Within r²SCAN, harmonic, La8Ir5Ag [I-4] is found to have a softest optical mode frequency at the Γ point (r2SCAN, negative for an unstable mode) of 34 cm^-1, a r2SCAN maximum zone-center phonon frequency without the nonanalytic correction of 147 cm^-1, a minimum r2SCAN phonon frequency at cell-doubling zone-boundary points (negative if imaginary) of 26 cm^-1, a most negative vibrational frequency with the r2SCAN meta-GGA (0 if all frequencies are real) of 0 cm^-1, a highest r2SCAN phonon frequency of 147 cm^-1 and a mean vibrational frequency from the r²SCAN functional of 81 cm^-1.